DFT results

Compound, Symmetry, System, Functional, Remark, Result
reaction Ru(C2H5)Cp(CO)2* → RuCp(CO)2* + C2H5* on Ru(0001) precovered with 7.5 NH per nm², -, 1.59 nm² cell, r2SCAN+rVV10//rev-vdW-DF2, the same calculation in rev-vdW-DF2 missed its lab check on clean surfaces' barriers, "E_TS − E_IS, with the adsorbed reactant as initial state 0.92 eV; energy of the activated complex relative to the reactant in the gas phase -1.51 eV; difference in gas-referenced transition-state energy between the covered and clean surfaces (covered − clean) 1.41 eV"
reaction Rh(C2H4)2(acac)(g) + 5/2 H2(g) → Rh(s) + 2 C2H4(g) + 2 CO(g) + 3 CH4(g), -, acac: acetylacetonate, RPBE//rev-vdW-DF2, "this method missed its lab check, putting depositions too far uphill", "electronic contribution to the reaction energy -0.98 eV; Δ_rG at 200 °C, p_i = 1 bar for every gas -3.73 eV; Δ_rG at 300 °C, p_i = 1 bar for every gas -4.30 eV; Δ_rG at 400 °C, p_i = 1 bar for every gas -4.86 eV"
PtAl, P213, "free-standing 0.55 nm diameter [100] nanowire, 8 atoms per repeat, as Al4Pt4", RPBE on rescaled r2SCAN geometries, this method missed its lab check on elements' work functions; partly reconstructed from the ideal cut, work function Φ 4.33 eV
amorphous SiO2 with 4.1 OH per nm², -, "etch step (*O)Si(OH)3 + H2O(g) → *OH + Si(OH)4(g) (H2O breaking the last Si-O back bond; once the site has reacted with 1 H2O), at a site where one Si atom starts bonded to O at 1.61, O at 1.62, O at 1.63, O at 1.64 Å, 1.45 nm² cell", HSE06-D3(BJ)//r2SCAN+rVV10, "r2SCAN+rVV10 missed its lab check on barriers; a higher saddle may lie on the way; one patch of a glass that a learned potential made; one site of one small amorphous model; the surface is metastable, as it has a lower form", activation energy from the adsorbed state 1.71 eV; E_TS − E_separated reactants 0.97 eV; reverse barrier from the adsorbed products 1.35 eV; overall activation barrier including product desorption (maximum energy increase from any state to a subsequent one) 1.71 eV
H_i at the Si3N4/Al0.25Ga0.75N interface for both polarities of Al0.25Ga0.75N, -, "5.8 Å into the Al0.25Ga0.75N from interface 2, the N face, (000-1), of Al0.25Ga0.75N against Si3N4, bonded to 1 N at charge +1, bonded to 3 Al at charge -1", DFT-HSE06, one site in one model; its depth differs with its charge, "integrated spin density in charge state -1 0.00 μB; d_min of the H atom (bond to Al, q = -1) 1.757 angstrom; intrinsic atomic orbital (IAO) partial charge of H in charge state -1 -0.30 e"
CH3CH2CH* on Si-terminated PtSi(011) (setting with b < a < c), -, -, rev-vdW-DF2, -, adsorbate net charge from Bader charge analysis -0.73 e; work function change upon adsorption at one adsorbate per 1.58 nm² -0.24 eV; ω_max of the adsorbate (harmonic) 3009 cm-1
solid Hf(thd)3(NO3), -, "molecular crystal, space group P-1, 2 formula units per primitive cell, an ordered model of a disordered crystal", rev-vdW-DF2, -, average Hf–O bond length 2.180 angstrom; shortest O···H contact between neighbouring molecules 2.40 angstrom; shortest intermolecular H···H distance 2.15 angstrom; shortest intermolecular C···C distance 3.37 angstrom
gas-phase reaction SiH3N(C(CH3)(NCH3))(CH3) → SiH3NC(CH3)(NCH3) + CH3, -, -, a collision-limit estimate on ωB97M(2)//PBE0-D3(BJ) with Lindemann falloff, "not checked against measurements; a species has a lower, rearranged form", "log10 of the upper-bound rate coefficient in s⁻¹ (300 °C, 100 Pa N2 buffer gas) -12.8"
surface reaction HCN_ads → CH_ads + N_ads on single-crystal Cu(111), -, -, harmonic transition-state theory on r2SCAN+rVV10//rev-vdW-DF2, the same calculation in rev-vdW-DF2 missed its lab check on barriers, "base-10 logarithm of the forward reaction rate constant in s⁻¹ at 200 °C -11.3; base-10 logarithm of the forward reaction rate constant in s⁻¹ at 300 °C -7.5; base-10 logarithm of the forward reaction rate constant in s⁻¹ at 400 °C -4.8; log10 of the reverse rate constant in s⁻¹ at 300 °C, per site at unit coverages 7.1; base-10 logarithm of the reactive sticking coefficient at 300 °C -18.1"
gaseous AlCl(NCO), -, name: chloro(isocyanato)aluminium, CCSD(T)//ωB97X-D3(BJ), not checked against measurements, vertical ionisation energy (VIE) 8.71 eV; adiabatic IP 7.70 eV; vertical EA 1.88 eV; adiabatic EA 2.41 eV; anion VDE 2.96 eV
zinc-blende indium monoarsenide, F-43m, "Pt_i defect, with the pure elements as reservoirs", r2SCAN+rVV10 with HSE06 band edges, a lower state may be missing; not checked against measurements, formation energy with the Fermi level at midgap 1.39 eV; ground-state defect charge for E_F − E_V = E_g/2 1 e
"NH2/NH-terminated amorphous Si3N4 (4.3 NH2/nm², 4.3 NH/nm²)", -, "reaction [C5H7O2]* + Ti(NMe2)4 → NMe2* + [C5H7O2]Ti(NMe2)3 (Ti(NMe2)4 = tetrakis(dimethylamido)titanium) at a full inhibitor layer of acetylacetone (enol) (bound by Hacac + NH2* → C5H7O2* + NH3; 3.4 per nm²), less one molecule per cell,, 1.16 nm² cell, gas at 10 Pa", transition-state theory on ωB97M-V//r2SCAN+rVV10, "not checked against measurements; from a constrained structure, not a true saddle; its edge-sharing tetrahedra may be unusually reactive; one patch of a glass that a learned potential made; the final products' energy is unknown; the slab has a lower form; with estimated vibrations", "log10 of the net rate per site in s⁻¹ at 150 °C, ignoring competing reactions -42.4; log10 of the net rate per site in s⁻¹ at 250 °C, ignoring competing reactions -35.1; log10 of the net rate per site in s⁻¹ at 350 °C, ignoring competing reactions -30.1"